Simulation summary

Zr3C2N(01-13) surface (P-3m1, No. 164) by r²SCAN => work function 3.30 eV
Tc5Si3 (I4/mcm), (100) surface by PBEsol => work function 4.58 eV